Computed values

Q: What does HSE06 (partly with r2SCAN force constants) + T-matrix and Boltzmann transport give for a beryllium atom occupying a silicon lattice site (Be_Si) in 3C-carborundum (F-43m) (charge state -1, 1 unpaired electron, free-carrier scattering neglected) (remark: the same calculation in r2SCAN missed its lab check on dopants that give free carriers; the defect's scattering is probably a little low; leaves out scattering by the defect's spin or reorientation; may not be converged in the phonon mesh; from a small supercell, whose images affect the defect strongly)?
A: The lattice thermal conductivity (LTC) with 1 × 10^17 defects/cm^3 at T = 300 K is 541 W m-1 K-1, the kL (300 K, defect conc. 1e18 cm⁻³) is 534 W m-1 K-1, the lattice thermal conductivity at 300 K for a defect concentration of 1 × 10¹⁹ cm⁻³ is 484 W m-1 K-1, the 300 K lattice thermal conductivity at a defect density of 1E20 cm-3 is 300 W m-1 K-1 and the κph (T = 300 K, n_def = 1 × 10²¹ cm⁻³) is 122 W m-1 K-1.

Q: What does r2SCAN + T-matrix and Boltzmann transport give for a scandium atom occupying a tin lattice site (Sc_Sn) in rutile tin(IV) oxide (charge state -1, free-carrier scattering neglected, defect concentration 1 × 10²⁰ cm⁻³, directionally averaged) (remark: this method missed its lab check on dopants that give free carriers)?
A: The phonon thermal conductivity at 300 K with the defect's mass mismatch but unchanged force constants is 41.8 W m-1 K-1.

Q: What does r2SCAN + T-matrix and Boltzmann transport give for the iron interstitial (Fe_i) in beta-gallium sesquioxide (C2/m) (1 × 10^20 defects per cm^3, each with charge +1 and 3 unpaired electrons, no scattering by free carriers, mean over crystal directions) (remark: this method missed its lab check on dopants that give free carriers; the defect's scattering is probably a little low; leaves out scattering by the defect's spin or reorientation; rough, as an atom is too loosely held to be harmonic)?
A: The κL (300 K, massless defect, IFC perturbation only) is 14.3 W m-1 K-1.

Q: What does PBEsol (partly with r2SCAN force constants) + T-matrix and Boltzmann transport give for a nitrogen atom occupying an oxygen lattice site (N_O) in corundum (aluminum(III) oxide) (charge state q = 0, spin S = 1/2, defect density 1×10²⁰ cm⁻³) (remark: the same calculation in r2SCAN missed its lab check; leaves out scattering by the defect's spin or reorientation)?
A: The κ_lat perpendicular to c at 300 K is 35.1 W m-1 K-1 and the κph(300 K) along c is 35.8 W m-1 K-1.

Task: estimate the PBEsol (partly with r2SCAN force constants) + T-matrix and Boltzmann transport result for the fluorine interstitial (F_i) in zincblende gallium monophosphide (q = -1, without phonon-carrier scattering) (remark: the same calculation in r2SCAN missed its lab check on dopants that give free carriers; the defect's scattering is probably a little low).
Answer: lattice thermal conductivity (LTC) with 1 × 10^17 defects/cm^3 at T = 300 K 96.7 W m-1 K-1, kL (300 K, defect conc. 1e18 cm⁻³) 94.5 W m-1 K-1, lattice thermal conductivity at 300 K for a defect concentration of 1 × 10¹⁹ cm⁻³ 80.3 W m-1 K-1, 300 K lattice thermal conductivity at a defect density of 1E20 cm-3 47.4 W m-1 K-1 and κph (T = 300 K, n_def = 1 × 10²¹ cm⁻³) 20.7 W m-1 K-1

Task: estimate the r2SCAN + T-matrix and Boltzmann transport result for Ti on C's site in C (Fd-3m) (neutral, 1e20 defects/cm³) (remark: this method missed its lab check).
Answer: lattice thermal conductivity (T = 300 K, boundary mean free path Λb = 20 nm) 59.1 W m-1 K-1, lattice thermal conductivity (T = 300 K, boundary mean free path Λb = 100 nm) 146 W m-1 K-1 and lattice thermal conductivity (T = 300 K, boundary mean free path Λb = 1000 nm) 263 W m-1 K-1

Task: estimate the HSE06 (partly with r2SCAN force constants) + T-matrix and Boltzmann transport result for the aluminum interstitial (Al_i) in zincblende gallium monoarsenide (q = +3, without phonon-carrier scattering) (remark: the same calculation in r2SCAN missed its lab check on dopants that give free carriers; the defect's scattering is probably a little low).
Answer: lattice thermal conductivity (LTC) with 1 × 10^17 defects/cm^3 at T = 300 K 46.1 W m-1 K-1, kL (300 K, defect conc. 1e18 cm⁻³) 45.7 W m-1 K-1, lattice thermal conductivity at 300 K for a defect concentration of 1 × 10¹⁹ cm⁻³ 41.9 W m-1 K-1, 300 K lattice thermal conductivity at a defect density of 1E20 cm-3 27.5 W m-1 K-1 and κph (T = 300 K, n_def = 1 × 10²¹ cm⁻³) 13.2 W m-1 K-1

Q: What does PBEsol (partly with r2SCAN force constants) + T-matrix and Boltzmann transport give for a vanadium atom occupying a hafnium lattice site in baddeleyite-type hafnium(IV) oxide (1 × 10²⁰ defects per cm³ in the +1 charge state, phonon-carrier scattering not included, axes chosen so that a < b < c) (remark: the same calculation in r2SCAN missed its lab check on dopants that give free carriers; the defect's scattering is probably a little low; the host's anharmonic force constants fit less well than usual)?
A: The κL along a at 300 K is 11.3 W m-1 K-1, the lattice contribution to the thermal conductivity along [010] at 300 K is 12.7 W m-1 K-1 and the lattice thermal conductivity κL along c* at 300 K is 9.77 W m-1 K-1.

Task: estimate the PBEsol (partly with r2SCAN force constants) + T-matrix and Boltzmann transport result for the arsenic interstitial (As_i) in beta-trisilicon tetranitride (charge state +2, 1 unpaired electron, free-carrier scattering neglected, defect concentration 1×10²⁰ cm⁻³, directionally averaged) (remark: the same calculation in r2SCAN missed its lab check on dopants that give free carriers; the defect's scattering is probably a little low; leaves out scattering by the defect's spin or reorientation; this method makes the pure crystal's conductivity far too high; rough, as an atom is too loosely held to be harmonic).
Answer: lattice thermal conductivity (T = 300 K, boundary mean free path Λb = 20 nm) 19.4 W m-1 K-1, lattice thermal conductivity (T = 300 K, boundary mean free path Λb = 100 nm) 41.7 W m-1 K-1 and lattice thermal conductivity (T = 300 K, boundary mean free path Λb = 1000 nm) 73.1 W m-1 K-1

Task: estimate the HSE06 (partly with r2SCAN force constants) + T-matrix and Boltzmann transport result for Ga on Si's site in zinc-blende GeSi (F-43m) (ordered model, charge -1, no free-carrier scattering, 1e20 defects/cm³) (remark: the same calculation in r2SCAN missed its lab check on dopants that give free carriers; the real, disordered material conducts heat much less well).
Answer: phonon thermal conductivity at 300 K with the defect's mass mismatch but unchanged force constants 96.0 W m-1 K-1 and κL (300 K, defect IFC perturbation only) 108 W m-1 K-1

Task: estimate the PBEsol (partly with r2SCAN force constants) + T-matrix and Boltzmann transport result for an oxygen atom occupying an arsenic lattice site (O_As) in B3 aluminium arsenide (1E20 defects/cm3 of charge +1, O relaxes away from the ideal site, phonon scattering by carriers not included) (remark: the same calculation in r2SCAN missed its lab check on dopants that give free carriers; the defect's scattering is probably a little low).
Answer: lattice thermal conductivity (T = 300 K, boundary mean free path Λb = 20 nm) 5.42 W m-1 K-1, lattice thermal conductivity (T = 300 K, boundary mean free path Λb = 100 nm) 10.0 W m-1 K-1 and lattice thermal conductivity (T = 300 K, boundary mean free path Λb = 1000 nm) 17.2 W m-1 K-1

Q: What does r2SCAN + T-matrix and Boltzmann transport give for the zinc monovacancy (V_Zn) in ZnInGaO4 (IGZO) (R3m) (ordered structure, -2 charge state, defect concentration 1×10²⁰ cm⁻³, electron-phonon scattering neglected) (remark: this method missed its lab check on dopants that give free carriers; the defect's scattering is probably a little low; the real, disordered material conducts heat much less well; a lower structure may have been missed; this charge state may not be the stable one)?
A: The κ_lat perpendicular to c at 300 K is 19.9 W m-1 K-1 and the κph(300 K) along c is 15.8 W m-1 K-1.

Task: estimate the r2SCAN + T-matrix and Boltzmann transport result for the antimony monovacancy (V_Sb) in zincblende aluminium antimonide ([defect] = 1×10²⁰ cm⁻³, q = +3, ignoring scattering from mobile carriers) (remark: this method missed its lab check on dopants that give free carriers; the defect's scattering is probably a little low; a lower structure may have been missed; this charge state may not be the stable one).
Answer: lattice thermal conductivity (T = 300 K, boundary mean free path Λb = 20 nm) 3.13 W m-1 K-1, lattice thermal conductivity (T = 300 K, boundary mean free path Λb = 100 nm) 5.11 W m-1 K-1 and lattice thermal conductivity (T = 300 K, boundary mean free path Λb = 1000 nm) 7.77 W m-1 K-1

Q: What does HSE06 (partly with r2SCAN force constants) + T-matrix and Boltzmann transport give for Co on B's site in BN (F-43m) (charge -1, 3 unpaired electrons, no free-carrier scattering, 1e20 defects/cm³) (remark: the same calculation in r2SCAN missed its lab check on dopants that give free carriers; leaves out scattering by the defect's spin or reorientation)?
A: The phonon thermal conductivity at 300 K with the defect's mass mismatch but unchanged force constants is 400 W m-1 K-1.

Q: What does r2SCAN + T-matrix and Boltzmann transport give for a carbon atom occupying a beryllium lattice site (C_Be) in wurtzite beryllium monoxide (charge state +2, free-carrier scattering neglected, defect concentration 1 × 10²⁰ cm⁻³, directionally averaged) (remark: this method missed its lab check on dopants that give free carriers; the defect's scattering is probably a little low)?
A: The lattice thermal conductivity (T = 300 K, boundary mean free path Λb = 20 nm) is 39.5 W m-1 K-1, the lattice thermal conductivity (T = 300 K, boundary mean free path Λb = 100 nm) is 81.2 W m-1 K-1 and the lattice thermal conductivity (T = 300 K, boundary mean free path Λb = 1000 nm) is 136 W m-1 K-1.

Task: estimate the HSE06 (partly with r2SCAN force constants) + T-matrix and Boltzmann transport result for nitrogen on a lattice site (N_Si) in c-elemental silicon (q = 0, 1 unpaired e⁻, off-site N, n_def = 1 × 10²⁰ cm⁻³) (remark: the same calculation in r2SCAN missed its lab check; leaves out scattering by the defect's spin or reorientation; from a small supercell, whose images affect the defect strongly).
Answer: phonon thermal conductivity at 300 K with the defect's mass mismatch but unchanged force constants 158 W m-1 K-1 and κL (300 K, defect IFC perturbation only) 91.4 W m-1 K-1